DFT results

Crystal, Symmetry, System, Theory, Remark, Isotropic part of the saddle-point elastic dipole tensor relative to the orientation-averaged ground state (positive for expansion) [eV]
Ta, Im-3m, "Re migration by the vacancy mechanism, path: the lowest for long-range travel, on Ta's site, paired with a vacancy of Ta", RPBE, the same calculation in PBEsol missed its lab check, 1.6